{"compound": "Ru", "space_group": "P63/mmc", "system": "substitutional Ir solute on the Ru site at the (0001) deformation fault (I2)", "method": "r2SCAN", "remark": "not checked against measurements", "segregation energy at the site closest to the fault plane (negative = bound) [eV]": -0.113}
{"compound": "GaP", "space_group": "F-43m", "system": "Sn_Ga at the (111) intrinsic stacking fault, defect charge of +1", "method": "PBEsol on rescaled r2SCAN geometries (VASP)", "remark": "not checked against measurements; uncertain by about 0.005 eV from the potential step across the fault", "dopant segregation energy at the site closest to the fault plane, taken from the side of the polar fault with the lower dopant energy, negative values meaning segregation is favored [eV]": -0.031}
{"compound": "W-substituted IrSi(011) (Si-terminated, one Si → W, site depth 1.5 Å)", "system": "indexed with b < a < c", "method": "rev-vdW-DF2", "remark": "this method missed its lab check on pure metals; a whole plane shifted sideways, so it may depend on the slab's size; reference state: a whole plane shifted sideways, so it may depend on the slab's size", "seg. energy (ref. like site at depth 4.5 Å, negative favors this site) [eV]": -0.04}
{"compound": "Al3Sc", "space_group": "Pm-3m", "system": "substitutional Mg on the Sc sublattice at an anti-phase boundary on (111), fault vector 1/2[1-10]", "method": "RPBE on rescaled r2SCAN geometries (VASP)", "remark": "not checked against measurements; the reference site may not be converged", "segregation energy at the site closest to the fault plane (negative = bound) [eV]": -0.429}
{"compound": "GaAs", "space_group": "F-43m", "system": "Ti substituting for Ga at an extrinsic stacking fault (ESF) on (111), defect charge of +1", "method": "r2SCAN (VASP)", "remark": "not checked against measurements; uncertain by about 0.005 eV from the potential step across the fault", "dopant segregation energy at the site closest to the fault plane, taken from the side of the polar fault with the lower dopant energy, negative values meaning segregation is favored [eV]": -0.054, "minimum segregation energy over sites near the planar fault, for the side of the polar fault on which the defect has the lower energy, negative if bound to the fault [eV]": -0.071}
{"compound": "Pt", "space_group": "Fm-3m", "system": "Ti_Pt at the (111) intrinsic stacking fault", "method": "PBEsol on r2SCAN geometries", "remark": "not checked against measurements", "segregation energy at the site closest to the fault plane (negative = bound) [eV]": -0.031, "E_seg at the most stable site near the fault, negative for binding [eV]": -0.062}
{"compound": "SiC", "space_group": "P63mc", "system": "interstitial sodium at a double Shockley-type stacking fault on (0001), (6,2) in Zhdanov notation,, 4H polytype, Zhdanov notation read towards the Si face, charge state +1", "method": "HSE06 on r2SCAN geometries (VASP)", "remark": "not checked against measurements; uncertain by about 0.01 eV from the potential step across the fault", "ΔE_seg (most stable site in or adjacent to the polar fault vs. the side where the guest is lower in energy, < 0 if bound) [eV]": 1.398}
{"compound": "MoSi2", "space_group": "I4/mmm", "system": "phosphorus on the silicon sublattice at the (110) stacking fault, fault vector 1/4[1-11]", "method": "RPBE on r2SCAN geometries", "remark": "not checked against measurements", "segregation energy at the site closest to the fault plane (negative = bound) [eV]": 0.179, "E_seg at the most stable site near the fault, negative for binding [eV]": 0.039}
{"compound": "ZnO", "space_group": "P63mc", "system": "Br_O at the PSF on the (11-20) plane, R = 1/2[1-101], q = +1", "method": "HSE06 on r2SCAN geometries", "remark": "not checked against measurements", "segregation energy at the site closest to the fault plane (negative = bound) [eV]": -0.441}
{"compound": "O substituted for one Ta atom 0.6 Å beneath the N-terminated (10-11) surface of ε-TaN", "system": "oxygen relaxes away from the ideal site", "method": "BEEF-vdW on rescaled rev-vdW-DF2 geometries", "remark": "the same calculation in rev-vdW-DF2 missed its lab check on pure metals; metastable, as the impurity lies over 1 eV lower away from the site; reference state: metastable, as a structure with a displaced host atom lies over 1 eV lower", "seg. energy (ref. like site at depth 3.7 Å, negative favors this site) [eV]": -2.48}
{"compound": "Rh", "space_group": "Fm-3m", "system": "Ta_Rh at the (111) intrinsic stacking fault", "method": "PBEsol on r2SCAN geometries", "remark": "not checked against measurements", "segregation energy at the site closest to the fault plane (negative = bound) [eV]": -0.176}
{"compound": "RhAl", "space_group": "Pm-3m", "system": "Ta on Al's site at the antiphase boundary on (110), with a shift of 1/2[1-11], after sliding sideways from the ideal structure", "method": "PBEsol on r2SCAN geometries", "remark": "not checked against measurements", "segregation energy at the site closest to the fault plane (negative = bound) [eV]": -0.895}
{"compound": "InP", "space_group": "F-43m", "system": "substitutional Tl on the In sublattice at an anti-phase boundary on (110), after a lateral shift from the ideal structure, charge state 0", "method": "PBEsol on r2SCAN geometries", "remark": "not checked against measurements", "segregation energy at the site closest to the fault plane (negative = bound) [eV]": -0.250}
{"compound": "sulfur replacing one silicon atom in the topmost atomic plane of the cobalt/silicon-terminated (100) surface of CoSi", "system": "sulfur relaxes away from the ideal site", "method": "RPBE on rescaled rev-vdW-DF2 geometries", "remark": "the same calculation in rev-vdW-DF2 missed its lab check on pure metals", "seg. energy (ref. like site at depth 4.4 Å, negative favors this site) [eV]": -2.21}
{"compound": "CdS", "space_group": "P63mc", "system": "substitutional Al solute on the Cd site at the (0001) deformation fault (I2), defect charge of +1", "method": "HSE06 on r2SCAN geometries", "remark": "not checked against measurements", "dopant segregation energy at the site closest to the fault plane, taken from the side of the polar fault with the lower dopant energy, negative values meaning segregation is favored [eV]": 0.041, "minimum segregation energy over sites near the planar fault, for the side of the polar fault on which the defect has the lower energy, negative if bound to the fault [eV]": 0.001}
{"compound": "B in place of one Ni atom in the top plane of the Ni-terminated δ-Ni2Si(100) surface", "system": "axes b < a < c", "method": "r2SCAN+rVV10 on rescaled rev-vdW-DF2 geometries", "remark": "the same calculation in rev-vdW-DF2 missed its lab check on pure metals", "seg. energy (ref. like site at depth 4.4 Å, negative favors this site) [eV]": -2.04}